Simulation summary

We ran TPSS on ordered Zn0.25Cd0.75S [P-43m] and found that its energy of mixing from ZnS and CdS in the F-43m structure is 10.84 meV/atom.
When Zn3CdS4 [P-43m] is calculated with Stillinger-Weber (force field), the energy of mixing from ZnS and CdS in the F-43m structure is 9.970 meV/atom.